HSE06 gives a (001) slab of Rh$_8$Sn (I4/mmm) (3.8 Å slab) (remark: doubtful: the k-mesh, or the interpolation on it, may be too coarse) a density of electronic states g(E) within roughly 0.2 eV on either side of the Fermi level of 0.986 states/eV per atom.
SCAN+rVV10 predicts that a neutral Al-on-C antisite in Al2C (P63/mmc) (54-atom cell, C-rich) (remark: doubtful: it includes the strain energy of another functional's geometry) has a defect formation enthalpy ΔH$_f$ of 6.22 eV.
r²SCAN gives CuCoSi (P$\bar{6}$2m) a density of electronic states g(E) within roughly 0.4 eV on either side of the Fermi level of 0.370 states/eV per atom.
GGA-PBEsol gives Ba$_2$Sr$_4$Bi$_3$O$_2$ (I4/mmm) an atomic volume of 31.8 A^3/atom.
In the lab, undoped ZrO2 (monoclinic, P21/c) shows a band gap of 5.83 eV (direct). SCAN predicts that W$_{\mathrm{Zr}}$ in m-zirconia (1 out of 8) has a computed maximum gap around the Fermi energy of 2.492 eV and a computed occupied-unoccupied gap of 1.273 eV.
WC gives Na$_{\mathrm{Sn}}$ in tetragonal rutile tin dioxide (with 25% sodium) a total magnetic moment per cell of 2.998 Bohr magnetons and a max. atomic spin moment m$_s$ of 0.452 Bohr magnetons.
optB88-vdW gives Si$_{\mathrm{Ge}}$ (next to 5 Ge, 1 Ta and 4 Ti) in Ti$_2$TaGe$_6$ (C222) (1 out of 24) a density of electronic states g(E) within roughly 0.4 eV on either side of the Fermi level of 0.359 states/eV per atom.
MACE-MPA-0 (machine-learned potential) predicts that CoNbGe$_2$ (P4/nmm) has a formation energy from the elements of -0.32 eV per atom.
LDA gives a (001) slab of CrGe$_2$ (Pnma) (4.1 Å slab) a density of electronic states g(E) within roughly 0.2 eV on either side of the Fermi level of 0.609 states/eV per atom, a DOS spin polarization near E$_F$ of 29.41 % and a max. atomic spin moment m$_s$ of 3.329 Bohr magnetons.
MACE-MPA-0 (machine-learned potential) predicts that Si substituting for C (next to 2 Ta and 4 Ti) in Ti5Ta3C4 (Cm) (1 in 8) has a substitution energy of 3.12 eV.
HSE06 predicts that Cs4RhO4 (I4/m) (remark: not the ground state) has a computed bandgap energy of 2.37 eV.
GGA-PBEsol gives ordered SrSe$_{0.75}$Te$_{0.25}$ (I4/mmm) a hole effective mass m$_h$* harmonically averaged over directions of 0.384 m₀, a Voigt–Reuss–Hill shear modulus of 26.82 GPa, a VRH Young's modulus of 66.53 GPa, a C11 of 100.4 GPa, a C12 of 13.30 GPa and a C13 of 13.70 GPa.